Computed values

Within r²SCAN, an O atom (bonded to 1 In and 3 Zn; 3.25 Å from the defect) at an O vacancy holding one H (charge +1; as H on metal; the missing O was bonded to 4 Zn; nearest metals Zn at 2.0 Å, Zn at 2.1 Å, Zn at 2.2 Å, Zn at 2.6 Å and Zn at 3.6 Å) in amorphous In-Zn-O with In:Zn = 1:5 (remark: not checked against measurements; a learned potential made the glass; includes a lasting rearrangement of the glass; without the cell's charged background, about 0.2 eV higher per unit of positive charge; with the core hole its sign may differ) is found to have an initial-state oxygen 1s core-electron binding energy minus its mean value in the film without defects of 0.32 eV and an O 1s BE shift (initial state only, same atom, defective minus pristine) of -0.02 eV. Within r²SCAN, an O atom (bonded to 1 In, 1 Ga and 1 Zn; 3.79 Å from the defect) at interstitial H (charge -1; as a hydroxyl; nearest metals In at 2.4 Å, Zn at 2.5 Å, In at 2.5 Å, In at 2.8 Å and In at 2.9 Å) in a-InGaZnO (In:Ga:Zn = 4:1:1) (remark: not checked against measurements; a learned potential made the glass; metals trap two of the electrons, and in HSE06 such forms are almost never as stable as charge +1; includes a lasting rearrangement of the glass; without the cell's charged background, about 0.2 eV higher per unit of positive charge; with the core hole its sign may differ) is found to have an initial-state oxygen 1s core-electron binding energy minus its mean value in the film without defects of 0.07 eV and an O 1s BE shift (initial state only, same atom, defective minus pristine) of -0.38 eV. Within r²SCAN, an O atom (bonded to 1 In, 1 Ga and 1 Zn; to 1 In, 1 Ga and 2 Zn without the defect; 2.84 Å from the defect) at an O vacancy (charge +2; the missing O was bonded to 1 Ga and 2 Zn; nearest metals Ga at 2.0 Å, Ga at 3.0 Å, Zn at 3.0 Å, Zn at 3.0 Å and Ga at 3.1 Å) in amorphous InGaZnO₄ cooled from the melt at 270 K/ps (remark: not checked against measurements; a learned potential made the glass; includes a lasting rearrangement of the glass; without the cell's charged background, about 0.2 eV higher per unit of positive charge; with the core hole its sign may differ) is found to have an initial-state oxygen 1s core-electron binding energy minus its mean value in the film without defects of -0.16 eV and an O 1s BE shift (initial state only, same atom, defective minus pristine) of -0.15 eV. Within r²SCAN, an O atom (bonded to 1 In, 2 Ga and 1 Zn; 3.32 Å from the defect) at interstitial H (charge -1; as a hydroxyl; nearest metals Ga at 2.5 Å, Ga at 2.6 Å, Ga at 2.6 Å, Ga at 2.6 Å and In at 2.6 Å) in amorphous In-Ga-Zn oxide (In:Ga:Zn = 1:2:1) (remark: not checked against measurements; a learned potential made the glass; metals trap two of the electrons, and in HSE06 such forms are almost never as stable as charge +1; without the cell's charged background, about 0.2 eV higher per unit of positive charge; with the core hole its sign may differ) is found to have an initial-state oxygen 1s core-electron binding energy minus its mean value in the film without defects of -0.04 eV and an O 1s BE shift (initial state only, same atom, defective minus pristine) of -0.16 eV. An O atom (bonded to 1 In, 1 Ga and 1 Zn; 3.69 Å from the defect) at interstitial H (charge -1; as a hydroxyl; nearest metals Ga at 2.5 Å, Zn at 2.8 Å, In at 2.9 Å, Ga at 3.0 Å and Zn at 3.3 Å) in a-InGaZnO (In:Ga:Zn = 1:1:2) was studied in r²SCAN (remark: not checked against measurements; a learned potential made the glass; metals trap two of the electrons, and in HSE06 such forms are almost never as stable as charge +1; includes a lasting rearrangement of the glass; without the cell's charged background, about 0.2 eV higher per unit of positive charge; with the core hole its sign may differ), where its initial-state oxygen 1s core-electron binding energy minus its mean value in the film without defects equals -0.38 eV and its O 1s BE shift (initial state only, same atom, defective minus pristine) equals 0.18 eV. An O atom (bonded to 1 In and 2 Ga; 3.11 Å from the defect) at interstitial H (charge +1; as a hydroxyl; nearest metals Ga at 2.4 Å, In at 2.7 Å, Ga at 2.8 Å, Ga at 3.0 Å and In at 3.2 Å) in amorphous In-Ga-O with In:Ga = 2:1 was studied in r²SCAN (remark: not checked against measurements; a learned potential made the glass; without the cell's charged background, about 0.2 eV higher per unit of positive charge; with the core hole its sign may differ), where its initial-state oxygen 1s core-electron binding energy minus its mean value in the film without defects equals -0.24 eV and its O 1s BE shift (initial state only, same atom, defective minus pristine) equals 0.23 eV. Within r²SCAN, an O atom (bonded to 2 In and 2 Zn; 3.00 Å from the defect) at an O vacancy (charge +2; the missing O was bonded to 3 In and 1 Zn; nearest metals In at 2.3 Å, Zn at 2.5 Å, In at 2.7 Å, In at 3.2 Å and In at 3.3 Å) in amorphous In-Zn-O with In:Zn = 1:2 (remark: not checked against measurements; a learned potential made the glass; without the cell's charged background, about 0.2 eV higher per unit of positive charge; with the core hole its sign may differ) is found to have an initial-state oxygen 1s core-electron binding energy minus its mean value in the film without defects of 0.19 eV and an O 1s BE shift (initial state only, same atom, defective minus pristine) of 0.11 eV. Within r²SCAN, an O atom (neighbours Ga at 1.80 Å (which has 4 O), Ga at 1.82 Å (3 O), In at 2.16 Å (6 O); 2.61 Å from the defect) at an O vacancy holding one H (charge +1; as H on metal; the missing O was bonded to 1 In and 2 Ga; nearest metals Ga at 1.9 Å, Ga at 1.9 Å, In at 2.7 Å, Zn at 3.4 Å and In at 3.5 Å) in a-InGaZnO (In:Ga:Zn = 1:3:2) (remark: not checked against measurements; a learned potential made the glass; without the cell's charged background, about 0.2 eV higher per unit of positive charge; with the core hole its sign may differ) is found to have an initial-state oxygen 1s core-electron binding energy minus its mean value in the film without defects of 0.19 eV and an O 1s BE shift (initial state only, same atom, defective minus pristine) of 0.29 eV. An O atom (bonded to 3 Ga; 2.88 Å from the defect) at an O vacancy holding one H (charge -1; as H on metal; the missing O was bonded to 3 Ga; nearest metals Ga at 1.3 Å, Ga at 1.8 Å, Ga at 2.5 Å, Ga at 3.0 Å and Ga at 3.1 Å) in glassy Ga₂O₃ was studied in r²SCAN (remark: not checked against measurements; a learned potential made the glass; metals trap two of the electrons, and in HSE06 such forms are almost never as stable as charge +1; without the cell's charged background, about 0.2 eV higher per unit of positive charge; with the core hole its sign may differ), where its initial-state oxygen 1s core-electron binding energy minus its mean value in the film without defects equals 0.58 eV and its O 1s BE shift (initial state only, same atom, defective minus pristine) equals 0.29 eV. Within r²SCAN, an O atom (bonded to 3 In; 3.48 Å from the defect) at interstitial H (charge -1; as a hydroxyl; nearest metals Zn at 2.5 Å, Zn at 2.6 Å, In at 2.6 Å, In at 2.8 Å and Ga at 2.8 Å) in amorphous In-Ga-Zn oxide (In:Ga:Zn = 2:1:1) (remark: not checked against measurements; a learned potential made the glass; metals trap two of the electrons, and in HSE06 such forms are almost never as stable as charge +1; includes a lasting rearrangement of the glass; without the cell's charged background, about 0.2 eV higher per unit of positive charge; with the core hole its sign may differ) is found to have an initial-state oxygen 1s core-electron binding energy minus its mean value in the film without defects of 0.03 eV and an O 1s BE shift (initial state only, same atom, defective minus pristine) of 0.18 eV. Within r²SCAN, an O atom (bonded to 1 Ga and 3 Zn; 3.67 Å from the defect) at an O vacancy (charge 0; the missing O was bonded to 1 Ga and 3 Zn; nearest metals Zn at 2.1 Å, Zn at 2.1 Å, Zn at 2.5 Å, Ga at 2.6 Å and Ga at 3.1 Å) in a-InGaZnO (In:Ga:Zn = 1:3:6) (remark: not checked against measurements; a learned potential made the glass; with the core hole its sign may differ) is found to have an initial-state oxygen 1s core-electron binding energy minus its mean value in the film without defects of 0.37 eV and an O 1s BE shift (initial state only, same atom, defective minus pristine) of 0.12 eV. An O atom (bonded to 1 In, 1 Ga and 2 Zn; to 1 In, 1 Ga and 1 Zn without the defect; 3.67 Å from the defect) at an O vacancy holding two H (charge 0; as two H on metals; the missing O was bonded to 2 In, 1 Ga and 1 Zn; nearest metals In at 1.8 Å, Ga at 2.1 Å, Zn at 2.4 Å, In at 2.4 Å and In at 3.4 Å) in amorphous In-Ga-Zn oxide (In:Ga:Zn = 2:3:1) was studied in r²SCAN (remark: not checked against measurements; a learned potential made the glass; with the core hole its sign may differ), where its initial-state oxygen 1s core-electron binding energy minus its mean value in the film without defects equals 0.08 eV and its O 1s BE shift (initial state only, same atom, defective minus pristine) equals -0.09 eV. An O atom (of a hydroxyl; neighbours In at 2.23 Å (which has 6 O), In at 2.31 Å (6 O), In at 2.32 Å (7 O); H at 0.981 Å; 0.98 Å from the defect) at interstitial H (charge -1; as a hydroxyl; nearest metals In at 2.5 Å, In at 2.6 Å, In at 2.7 Å, Zn at 2.8 Å and In at 2.8 Å) in a-InGaZnO (In:Ga:Zn = 3:1:1) was studied in r²SCAN (remark: not checked against measurements; a learned potential made the glass; metals trap two of the electrons, and in HSE06 such forms are almost never as stable as charge +1; includes a lasting rearrangement of the glass; without the cell's charged background, about 0.2 eV higher per unit of positive charge; with the core hole its sign may differ), where its initial-state oxygen 1s core-electron binding energy minus its mean value in the film without defects equals 0.64 eV and its O 1s BE shift (initial state only, same atom, defective minus pristine) equals 0.73 eV. Within r²SCAN, an O atom (bonded to 3 In; to 4 In without the defect; 2.74 Å from the defect) at interstitial H (charge -1; as a hydroxyl; nearest metals In at 2.4 Å, In at 2.5 Å, In at 2.6 Å, In at 2.9 Å and In at 3.1 Å) in a-InGaZnO (In:Ga:Zn = 10:1:1) (remark: not checked against measurements; a learned potential made the glass; it may ionize in a larger cell; metals trap two of the electrons, and in HSE06 such forms are almost never as stable as charge +1; without the cell's charged background, about 0.2 eV higher per unit of positive charge; with the core hole its sign may differ) is found to have an initial-state oxygen 1s core-electron binding energy minus its mean value in the film without defects of -0.82 eV and an O 1s BE shift (initial state only, same atom, defective minus pristine) of -0.65 eV. An O atom (bonded to 1 In, 1 Ga and 1 Zn; 3.44 Å from the defect) at an O vacancy (charge 0; the missing O was bonded to 1 In and 3 Zn; nearest metals Zn at 1.5 Å, Zn at 1.7 Å, Zn at 1.8 Å, In at 2.3 Å and Zn at 3.3 Å) in a-InGaZnO (In:Ga:Zn = 1:1:4) was studied in r²SCAN (remark: not checked against measurements; a learned potential made the glass; with the core hole its sign may differ), where its initial-state oxygen 1s core-electron binding energy minus its mean value in the film without defects equals -0.05 eV and its O 1s BE shift (initial state only, same atom, defective minus pristine) equals -0.01 eV. An O atom (bonded to 1 Ga and 2 Zn; 3.14 Å from the defect) at interstitial H (charge +1; as a hydroxyl; nearest metals Ga at 2.4 Å, Zn at 2.5 Å, Zn at 2.5 Å, Zn at 2.6 Å and Zn at 2.8 Å) in amorphous Ga-Zn-O with Ga:Zn = 1:2 was studied in r²SCAN (remark: not checked against measurements; a learned potential made the glass; includes a lasting rearrangement of the glass; without the cell's charged background, about 0.2 eV higher per unit of positive charge; with the core hole its sign may differ), where its initial-state oxygen 1s core-electron binding energy minus its mean value in the film without defects equals 0.05 eV and its O 1s BE shift (initial state only, same atom, defective minus pristine) equals 0.12 eV. Within r²SCAN, an O atom (bonded to 1 In and 2 Ga; 3.65 Å from the defect) at an O vacancy holding two H (charge +2; as one H on metal and a hydroxyl; the missing O was bonded to 1 In and 2 Zn; nearest metals Zn at 1.9 Å, In at 2.2 Å, Zn at 2.4 Å, In at 3.1 Å and Zn at 3.6 Å) in amorphous In-Ga-Zn oxide (In:Ga:Zn = 2:1:3) (remark: not checked against measurements; a learned potential made the glass; without the cell's charged background, about 0.2 eV higher per unit of positive charge; with the core hole its sign may differ) is found to have an initial-state oxygen 1s core-electron binding energy minus its mean value in the film without defects of 0.23 eV and an O 1s BE shift (initial state only, same atom, defective minus pristine) of 0.11 eV. An O atom (bonded to 3 Ga; 2.22 Å from the defect) at an O vacancy (charge +2; the missing O was bonded to 4 Ga; nearest metals Ga at 2.1 Å, Ga at 2.1 Å, Ga at 2.1 Å, Ga at 2.2 Å and Ga at 3.3 Å) in amorphous In-Ga-O with In:Ga = 1:2 was studied in r²SCAN (remark: not checked against measurements; a learned potential made the glass; without the cell's charged background, about 0.2 eV higher per unit of positive charge; with the core hole its sign may differ), where its initial-state oxygen 1s core-electron binding energy minus its mean value in the film without defects equals 0.50 eV and its O 1s BE shift (initial state only, same atom, defective minus pristine) equals 0.68 eV. Within r²SCAN, an O atom (bonded to 4 In; to 3 In without the defect; 2.75 Å from the defect) at interstitial H (charge +1; as a hydroxyl; nearest metals In at 2.7 Å, Ga at 2.7 Å, In at 2.7 Å, Ga at 2.8 Å and In at 2.9 Å) in amorphous In-Ga-O with In:Ga = 1:1 (remark: not checked against measurements; a learned potential made the glass; includes a lasting rearrangement of the glass; without the cell's charged background, about 0.2 eV higher per unit of positive charge; with the core hole its sign may differ) is found to have an initial-state oxygen 1s core-electron binding energy minus its mean value in the film without defects of 0.52 eV and an O 1s BE shift (initial state only, same atom, defective minus pristine) of 0.77 eV. An O atom (neighbours Ga at 1.82 Å (which has 4 O), In at 2.10 Å (6 O), In at 2.21 Å (6 O); 2.4 Å from the defect) at interstitial H (charge -1; as H on metal; nearest metals In at 1.8 Å, In at 2.0 Å, Ga at 2.4 Å, In at 2.9 Å and In at 3.5 Å) in amorphous In-Ga oxide (In:Ga = 3:1) was studied in r²SCAN (remark: not checked against measurements; a learned potential made the glass; usually not the lowest form at this charge; includes a lasting rearrangement of the glass; without the cell's charged background, about 0.2 eV higher per unit of positive charge; with the core hole its sign may differ), where its initial-state oxygen 1s core-electron binding energy minus its mean value in the film without defects equals -0.04 eV and its O 1s BE shift (initial state only, same atom, defective minus pristine) equals -0.56 eV. An O atom (neighbours Ga at 1.80 Å (which has 4 O), Ga at 1.92 Å (6 O), Ga at 1.93 Å (5 O)) in a-InGaZnO (In:Ga:Zn = 1:4:1) (defect-free, quenched sample 2) was studied in r²SCAN (remark: not checked against measurements; a learned potential made the glass), where its initial-state oxygen 1s core-electron binding energy minus its mean value in the film without defects equals -0.56 eV. An O atom (bonded to 2 In and 2 Zn; 3.26 Å from the defect) at an O vacancy (charge 0; the missing O was bonded to 3 In and 1 Zn; nearest metals In at 1.7 Å, In at 2.1 Å, Zn at 2.4 Å, In at 2.7 Å and Zn at 3.1 Å) in a-InGaZnO (In:Ga:Zn = 4:2:3) was studied in r²SCAN (remark: not checked against measurements; a learned potential made the glass; it may ionize in a larger cell; with the core hole its sign may differ), where its initial-state oxygen 1s core-electron binding energy minus its mean value in the film without defects equals 0.42 eV and its O 1s BE shift (initial state only, same atom, defective minus pristine) equals 0.16 eV. Within r²SCAN, an O atom (bonded to 2 In and 2 Ga; 2.96 Å from the defect) at an O vacancy (charge 0; the missing O was bonded to 2 In and 2 Ga; nearest metals In at 2.0 Å, In at 2.0 Å, Ga at 2.1 Å, Ga at 2.5 Å and Ga at 3.1 Å) in amorphous In-Ga oxide (In:Ga = 1:5) (remark: not checked against measurements; a learned potential made the glass; with the core hole its sign may differ) is found to have an initial-state oxygen 1s core-electron binding energy minus its mean value in the film without defects of 0.03 eV and an O 1s BE shift (initial state only, same atom, defective minus pristine) of 0.00 eV.